Formula; Space group; System; Functional; Remark; Nearest-neighbor Bi-O distance (charge state +3) [angstrom]; Bi off-site displacement, q = +3 [angstrom]; Nearest-neighbor Bi-O distance (charge state +1) [angstrom]; Bi off-site displacement, q = +1 [angstrom]; Nearest-neighbor Bi-O distance (charge state -5) [angstrom]; Bi off-site displacement, q = -5 [angstrom]
orthorhombic perovskite PbZrO3; Pbam; Bi at the Pb position, Wyckoff letter h, multiplicity 4, 8-fold coordinated by O, mean bond length 2.73 Å; HSE06; this charge state isn't settled; 2.21; 0.65; 2.18; 0.22; 3.04; 1.06